Computed values

TaScO₄ (space group P2/m); r2SCAN+D3(BJ); calculated widest gap near the Fermi level 3.992 eV; calculated gap between filled and empty levels 3.992 eV
Al₅ZrSc₂ (100) (space group I4/mmm), 8.2 Å thick film; mBEEF (remark: doubtful: it includes the strain energy of another functional's geometry); surface energy 1.3 J/m²